DFT results

* tetragonal Pd5AuBi [#123]: DFT-PBEsol wavenumber of the lowest-lying optical phonon at the Brillouin zone centre (negative if imaginary) 74.85 1/cm
* orthorhombic Nb6AgPd3 [#38]: DFT-PBEsol wavenumber of the lowest-lying optical phonon at the Brillouin zone centre (negative if imaginary) 50.76 1/cm
* BaPtSn [P213]: PET-MAD-S 1.6 (machine-learned potential) wavenumber of the lowest-lying optical phonon at the Brillouin zone centre (negative if imaginary) 42.83 1/cm
* triclinic C32H22Br2O2 [#2]: rVV10 wavenumber of the lowest-lying optical phonon at the Brillouin zone centre (negative if imaginary) 22.41 1/cm